Computed values

We ran r2SCAN+rVV10 on Heusler Co$_2$TaGa and found that its D$_{calc}$ is 11.95 g cm⁻³, its ΔE vs. competing phases is -112 meV/atom, its cohesive energy is 5.72 eV/atom and its DOS(E$_F$) is 0.18 per eV per atom.